At the DFT-r2SCAN level, orthorhombic V3B3C in Cmcm shows an energy of formation of -0.8 eV/atom.
According to DFT-PBEsol, BaMg3Pd2 in P6/mmm has a net moment of 0.0 μB/atom.
At the r2SCAN, of the electrons alone, at long wavelengths level, tetragonal CdGaAlTe4 in I-4 shows a birefringence of 0.008 and a refractive index of 2.828.
According to DD-r2SCANH with spin-orbit coupling, orthorhombic La2NBr3 in Ibam has an excess of the least direct gap over the band gap by DD-r2SCANH of 0.08 eV.